At the PBEsol level, Li replacing Ag (Li_Ag) in SrAg2Al5 (Immm, no. 71) (1-in-8 replacement) shows a mean density of states in a window of roughly ±0.4 eV centred on EF of 0.297 states/eV per atom.

At the optPBE-vdW level, Ni replacing Co (Ni_Co) (site 3 of 3) in Co3Al4 (R3m, no. 160) (16.7% Ni-doped) shows a mean density of states in a window of roughly ±0.4 eV centred on EF of 0.757 states/eV per atom, a spin polarization ratio near the Fermi energy of -32.43 %, a total spin moment ms of the cell of 5.076 μ_B and a maximum site-projected spin moment of 1.303 μ_B.

According to SG4, Ba6Mg2In(100) surface (Fmmm, no. 69) (t_film = 9.1 Å) has a work function of 2.47 eV.

According to optPBE-vdW, Sr2MnTeO6 (I4/m, no. 87) (remark: not the ground state) has a net spin moment of 0.50 μB per atom.

According to vdW-DF, a neutral Ba vacancy in Ba2CdSe2F2 (P-4m2) (28-atom cell, from the pure elements) (remark: doubtful: it includes the strain energy of another functional's geometry) has a defect formation energy of 7.61 eV.

At the AM05 level, MnAuCuAl (F-43m, no. 216) shows a net spin moment of 0.91 μB per atom.

At the HSE06 level, the (11-20) surface of Sn3SeTe2 (P-3m1) (8.7 Å film) shows a calculated direct gap Eg,dir of 1.157 eV.

At the PBEsol level, a neutral Zr vacancy (next to 1 C and 2 O) in Zr4CO (P2/m) (24-atom cell) shows a mean density of states in a window of roughly ±0.4 eV centred on EF of 0.791 states/eV per atom.

At the PBEsol level, TiNi3Al4(100) surface (I4/mmm, no. 139) (t_film = 7.7 Å) shows a work function of 4.55 eV.

At the PBEsol level, a neutral native P interstitial (P_i) in Ga2AlNP2 (Cm, no. 8) (relative to the pure elements, supercell of 36 atoms) (remark: doubtful: a reported test of magnetic order or of stability may not show what is said of it) shows a defect formation energy of -1.82 eV.

At the r2SCAN level, V4Al5(001) surface (I4/mmm, no. 139) (t_film = 3.5 Å) shows a mean density of states in a window of roughly ±0.2 eV centred on EF of 1.052 states/eV per atom.

According to HISS, V4InC2Sb(11-20) surface (P-6m2, no. 187) (t_film = 6.1 Å) has a mean density of states in a window of roughly ±0.2 eV centred on EF of 0.364 states/eV per atom.

According to rev-vdW-DF2, a sheet of HfSeTe (P-3m1) (3 layers) (remark: doubtful) has a work function of 4.92 eV.

At the MS1 level, FrRbK2BrCl3 (Pm) shows a cell volume per atom of 38.3 Å³/atom.

At the TASK level, Cd replacing Al (Cd_Al) (site 2 of 2) in GaAl6P7 (R3, no. 146) (1-in-12 replacement) shows a calculated largest gap near EF of 2.421 eV and a calculated energy gap between occupied and unoccupied states of 0.000 eV.

At the HSE06 level, Au substituting for Si in BaSi2 (P6/mmm) (1 in 24) (remark: doubtful: the cells may differ in a second way, such as a distortion that only some of them made, so their differences needn't come from the stated change) shows a mean density of states in a window of roughly ±0.4 eV centred on EF of 0.365 states/eV per atom.

According to BEEF-vdW, Ru3CuAl2(10-10) surface (P-3m1, no. 164) (t_film = 14.5 Å) (remark: doubtful: it includes the strain energy of another functional's geometry) has a surface energy γ of 2.32 J/m².

At the PBEsol level, BaMnIrAs2 (I-4m2, no. 119) (remark: not the ground state) shows a net spin moment of 0.49 μB per atom.

According to HSE06, a neutral Ir monovacancy (V_Ir) in HfIr3B4 (P-3, no. 147) (relative to the pure elements, supercell of 48 atoms) (remark: doubtful: it includes the strain energy of another functional's geometry) has a defect formation energy of 2.93 eV.

At the r2SCAN level, the (10-10) surface of CaCuIn (P-62m) (6.4 Å film) (remark: doubtful) shows a mean density of states in a window of roughly ±0.2 eV centred on EF of 0.462 states/eV per atom.

At the HSE06 level, a neutral Sr monovacancy (V_Sr) in SrRuP (P4/nmm, no. 129) (relative to the pure elements, supercell of 24 atoms) (remark: doubtful: it includes the strain energy of another functional's geometry) shows a defect formation energy of 2.23 eV.

At the LDA level, the (010) surface of CoNiCu4 (Cm) (7.4 Å film) (remark: doubtful: it includes the strain energy of another functional's geometry) shows a surface energy γ of 2.75 J/m².

At the HSE06 level, C substituting for B (site 2 of 2) in Co5NiB2 (Pmn21) (1 in 8) (remark: doubtful: it includes the strain energy of another functional's geometry) shows a ΔE_sub of 1.30 eV.

At the r²SCAN+rVV10 level, a two-dimensional crystal of MnNb2S6 (C2/m, no. 12) (1-layer-thick film) (remark: not the ground state) shows a mean NN distance of 2.372 angstrom, an out-of-plane distance between the outermost atoms of 3.622 angstrom, a length of lattice vector a of 3.296 angstrom and a b lattice parameter of 17.88 angstrom.